Calculated properties

formula, space group, functional, remark, net magnetic moment [μB/atom]
Co8Rh15WS32, R-3m, r²SCAN, the magnetic order is undecided, 0.05
hexagonal Ba1 Ge3 O9 Ti1, P-6c2, r²SCAN, -, 0.00
orthorhombic Cd2 Mg1 S1 Se2, Cmc21, r²SCAN+rVV10, -, 0.00
monoclinic B16 Co15 Si1, Cm, r²SCAN, -, 0.00
FeAlGe, I4mm, r²SCAN, -, 0.00
Mg3MoO6, R3, r²SCAN+rVV10, -, 0.00
Ba2La(CO3)3F, P21/m, r²SCAN, -, 0.00
orthorhombic Au2 Sc7 Te2, Imm2, r²SCAN, the magnetic order is undecided, 0.12
NbWSeS3, Pm, r²SCAN+D4, -, 0.00
tetragonal ordered Hg0.5Cd0.5Te, P-4m2, r²SCAN, -, 0.00
orthorhombic Hf1 O1 Ti2, Cmmm, r²SCAN+rVV10, -, 0.00
cubic Ga4 Li1 Ni3, Im-3m, r²SCAN, -, 0.00
rhombohedral Cr3 N2, R-3c, r²SCAN, the magnetic order is undecided, 0.42
hexagonal Al3 Re1 Y2, P63/mmc, r²SCAN, -, 0.00
triclinic Ca1 O8 Si3 Zn1, P-1, r²SCAN, -, 0.00
monoclinic Ni3 Pd1 Sn4, P21/m, r²SCAN, -, 0.00
cubic Cd1 O4 Sc2, Fd-3m, r²SCAN, -, 0.00
rhombohedral In3 S2 Se2, R-3m, r²SCAN, -, 0.00
tetragonal Ag2 B1 In1 S4, I-4, HSEsol, -, 0.00
tetragonal Al4 Ba1 Mg8, I4/mmm, r²SCAN, -, 0.00
orthorhombic Na1 Pd3 Si2, Imm2, r²SCAN, -, 0.00
monoclinic Cs3 Te3 Ti1, C2/m, r²SCAN+rVV10, -, 0.00
rhombohedral ordered Ga0.5Al1.5O3, R-3, r²SCAN, -, 0.00
Ag5Cd8, I-43m, r²SCAN, -, 0.00